Calculated properties

gaseous CF3CHF, name: 1,2,2,2-tetrafluoroethyl radical by PBE0-D3(BJ)//ωB97X-D3(BJ) => AIE 9.70 eV
gaseous CBr2I, name: dibromoiodomethyl radical by B2GP-PLYP-D3(BJ)//ωB97X-D3(BJ) => AIE 7.59 eV
gaseous TaCl4(OH2), name: aquatetrachlorotantalum by ωB97M-V//ωB97X-D3(BJ) (remark: not checked against measurements) => AIE 6.94 eV
gaseous CF2Cl, name: chlorodifluoromethyl radical by B2GP-PLYP-D3(BJ)//ωB97X-D3(BJ) => AIE 8.50 eV, electron affinity E(optimized neutral) − E(optimized anion) 1.94 eV